[DFT (r2SCAN)] Si3Ge (P-4m2) with Sb on 6.25% of the Ge sites (7.5×10²⁰ cm⁻³), ordered alloy, periodic array of neutral dopants, at the undoped r2SCAN lattice, no spin-orbit coupling (remark: not checked against measurements; the sampled k-points may miss some valleys): EF − E_CBM = 0.454 eV
[DFT (r2SCAN)] Hf-substituted β-Ga2O3 (C2/m, Hf on Ga sites, Hf/(Hf+Ga) = 8.33 at.%, 3.2×10²¹ cm⁻³), periodically repeated neutral dopants, site with 6 O neighbors, r2SCAN lattice constants of the pristine host, no SOC (remark: not checked against measurements): EF − EC (undoped host with the same number of electrons in jellium) = 1.909 eV
[HSE06 on r2SCAN geometries] InP (F-43m) with Te on 6.25% of the P sites (1.2×10²¹ cm⁻³), periodic array of neutral dopants, at the undoped r2SCAN+rVV10 lattice, no spin-orbit coupling (remark: not checked against measurements; the sampled k-points may miss some valleys): EF − EC (undoped host with the same number of electrons in jellium) = 1.104 eV
[LAK on r2SCAN geometries] Bi-substituted SiGe (F-43m, 3.12% Bi occupancy on the Si site, 7.3×10²⁰ cm⁻³), atomically ordered alloy, neutral dopants on a regular lattice, r2SCAN cell of the dopant-free crystal, SOC off (remark: not checked against measurements): rigid-band Fermi level above the CBM of the pristine host at the same electron density = 0.226 eV, DOS at the Fermi level in the rigid-band approximation (undoped host, same electron density) = 5.1e+21 per eV per cm³
[TASK on r2SCAN geometries] Ge-doped InGaZnO4 (R3m, 11.1% of In sites substituted, 1.4×10²¹ cm⁻³), gallium and zinc occupying different crystal layers, neutral dopant superlattice, r2SCAN cell parameters of the undoped host, SOC excluded (remark: not checked against measurements): EF − EC (undoped host with the same number of electrons in jellium) = 1.262 eV
[HSE06 on r2SCAN geometries] F-substituted β-Ga2O3 (C2/m, F on O sites, F/(F+O) = 5.56 at.%, 3.2×10²¹ cm⁻³), neutral impurity under periodic boundary conditions, site surrounded by 3 Ga (1 being tetrahedral), site-symmetry group m (Cs), cell held at the undoped r2SCAN lattice, without spin-orbit coupling (remark: not checked against measurements; another form is close in energy, and other methods may prefer it): EF − EC (undoped host with the same number of electrons in jellium) = 2.039 eV
[TASK on r2SCAN geometries] Ia-3 phase of In2O3 in which germanium substitutes for 6.25% of the indium atoms (1.9×10²¹ dopants per cm³), ordered array of neutral impurities, 6 nearest-neighbor O, pure host's r2SCAN lattice, local symmetry -3, spin-orbit coupling neglected (remark: not checked against measurements; another form is close in energy, and other methods may prefer it): rigid-band Fermi level above the CBM of the pristine host at the same electron density = 1.593 eV, DOS at the Fermi level in the rigid-band approximation (undoped host, same electron density) = 2.4e+21 per eV per cm³
[LAK on r2SCAN geometries] bulk ZnO (P63mc) in which aluminum occupies 6.25% of the zinc positions (impurity density 2.6×10²¹ cm⁻³), periodically repeated neutral dopants, lattice constants fixed at the undoped r2SCAN values, no SOC (remark: not checked against measurements): EF − E_CBM = 1.698 eV
[DFT (r2SCAN)] R3m InGaZnO4 with Hf substituted for 6.25% of the Zn atoms (7.7×10²⁰ cm⁻³), gallium and zinc occupying different crystal layers, neutral dopant superlattice, r2SCAN cell parameters of the undoped host, SOC excluded (remark: not checked against measurements): EF − E_CBM = 1.403 eV
[LAK on r2SCAN geometries] heavily phosphorus-doped 3C-SiC (F-43m, doping concentration 3.0×10²¹ cm⁻³, 6.25% Si-site substitution), periodically repeated neutral dopants, lattice constants fixed at the undoped r2SCAN values, no SOC (remark: not checked against measurements): EF − E_CBM = 0.916 eV
[LAK on r2SCAN+rVV10 geometries] Br-doped 2H-WS2 (P63/mmc, 6.25% of S sites substituted, 2.3×10²¹ cm⁻³), non-SOC calculation, bulk layered phase, ordered array of charge-neutral dopants, undoped lattice constants from r2SCAN+rVV10 (remark: not checked against measurements; the sampled k-points may miss some valleys): EF − EC (undoped host with the same number of electrons in jellium) = 0.267 eV
[DFT (r2SCAN)] heavily Al-doped ZnO (P6₃mc) at a doping level of 5.9×10²⁰ cm⁻³ (1.39% of Zn replaced), periodically repeated neutral dopants, lattice constants fixed at the undoped r2SCAN values, no SOC (remark: not checked against measurements): EF − EC (undoped host with the same number of electrons in jellium) = 0.872 eV